DFT results

- a-InGaZnO$_{4}$ at a low density of 5.53 g/cm³, O atom (bonded to 1 In and 3 Zn; 3.92 Å from the defect) at an O vacancy (charge +2; the missing O was bonded to 1 Ga and 2 Zn; nearest metals Zn at 2.2 Å, Ga at 2.3 Å, Zn at 2.5 Å, Zn at 3.1 Å and Ga at 3.7 Å): HSE06 on r2SCAN geometries (remark: such values missed their lab check; a learned potential made the glass) ¹⁷O quadrupole coupling constant (C_Q) 1.82 MHz